Computed values

AM05 predicts that a (110) slab of cubic BiRb₃ (space group Fm3̄m) (6.3 Å film) has an ionization potential of 1.2 eV.
SOGGA predicts that a (110) slab of monoclinic O₈SrV₃ (space group C2/m) (4.7 Å film) has an ionization potential of 5.4 eV.
PBEsol gives a (100) slab of orthorhombic CrF₈Mn₂Sr (space group Cmmm) (10.5 Å film) (remark: not the ground state) an ionization potential of 3.7 eV.
TASK predicts that a (010) slab of monoclinic AsGa₄NP₂ (space group Cm) (9.3 Å film) has an ionization potential of 5.5 eV.
HSE06 predicts that the (010) surface of HfGeN2O (space group Cc) (9.3 Å film) (remark: doubtful: the cells may differ in a second way, such as a distortion that only some of them made, so their differences needn't come from the stated change) has an ionization potential of 5.1 eV.
LDA predicts that the (010) surface of CsZnInP2 (space group C2/m) (8.3 Å film) has an ionization potential of 3.8 eV.
r2SCAN-L gives an atomically thin sheet of hexagonal Se₂SnZn (space group P6₃mc) (3 layers) (remark: doubtful) an ionization potential of 6.3 eV.
WC gives a (311) slab of cubic calcium fluoride (11.5 Å film) an ionization potential of 7.3 eV. When CaF2 (Fm-3m) is measured, the ionisation energy is 11.96 eV (printed as work function, Fermi energy plus half the gap).
TASK gives an atomically thin sheet of orthorhombic AuGaTe₂ (space group Ibam) (2 layers) an ionization potential of 5.3 eV.
r²SCAN gives the (110) surface of Al2AsBi (space group I-42d) (8.5 Å film) an ionization potential of 5.0 eV.
HSE06 gives the (010) surface of RbSb (space group P21/c) (10.7 Å film) an ionization potential of 3.1 eV.
r2SCAN+rVV10 gives a (112̄0) slab of hexagonal CsS₂Sc (space group P6₃/mmc) (3.8 Å film) an ionization potential of 5.2 eV.
rev-vdW-DF2 predicts that the (11-20) surface of SnHgS2 (space group P-3m1) (9.1 Å film) has an ionization potential of 5.4 eV.
SOGGA gives the (010) surface of Ca6S5 (space group C2/m) (17.9 Å film) an ionization potential of 2.9 eV.
r²SCAN gives a (112̄0) slab of rhombohedral AcNaPo₂ (space group R3̄m) (4.8 Å film) an ionization potential of 5.0 eV.
LAK gives a (001) slab of monoclinic AgBS₂ (space group C2/c) (11.6 Å film) an ionization potential of 6.2 eV.
r²SCAN gives a (112̄0) slab of trigonal CdHgSSe (space group P3m1) (8.5 Å film) an ionization potential of 6.0 eV.
PBEsol predicts that a (110) slab of orthorhombic Ag₂MgSe₄Te (space group Imma) (5.6 Å film) has an ionization potential of 5.0 eV.
r²SCAN gives a (100) slab of orthorhombic Ag₃BrI₂ (space group Imm2) (11.3 Å film) an ionization potential of 6.1 eV.
r²SCAN predicts that a (001) slab of cubic BiPtSb (space group P2₁3) (6.6 Å film) has an ionization potential of 4.5 eV.
HISS+SOC predicts that a (110) slab of cubic Br₆Cs₂Ge (space group Fm3̄m) (15.1 Å film) has an ionization potential of 7.5 eV.
r2SCAN+D3(BJ) predicts that a (100) slab of orthorhombic SSeTeZn₃ (space group Imm2) (6.0 Å film) has an ionization potential of 5.4 eV.
PBEsol predicts that the (11-20) surface of Mg2Zn3S3Te2 (space group R3m) (8.2 Å film) has an ionization potential of 5.6 eV.
HSE06 gives a (100) slab of tetragonal C₃Si₂W (space group I4̄m2) (6.2 Å film) an ionization potential of 5.4 eV.
HISS+SOC gives a (001) slab of monoclinic I₂Pb₃S₂ (space group C2/m) (16.2 Å film) an ionization potential of 6.2 eV.
r²SCAN predicts that the (11-20) surface of SrTe (space group P63/mmc) (11.5 Å film) has an ionization potential of 4.7 eV.
HSE06 predicts that a (112̄0) slab of trigonal Cs₂S₃TeY₂ (space group P3m1) (8.3 Å film) has an ionization potential of 4.3 eV.
r²SCAN gives a (100) slab of monoclinic Ga₂In₂S₅Se (space group C2) (9.3 Å film) (remark: doubtful: the cells may differ in a second way, such as a distortion that only some of them made, so their differences needn't come from the stated change) an ionization potential of 6.5 eV.
BLYP gives a (110) slab of monoclinic Mg₂N₃Ta (space group C2/c) (14.9 Å film) an ionization potential of 4.1 eV.
HSE06 gives the (100) surface of AgCuAl2S4 (space group I-42m) (5.3 Å film) an ionization potential of 6.6 eV.
TASK predicts that the (11-20) surface of ScInS2 (space group R-3m) (7.4 Å film) has an ionization potential of 4.8 eV.
MGGAC gives the (100) surface of InAl4N5 (space group I-4) (3.5 Å film) an ionization potential of 6.0 eV.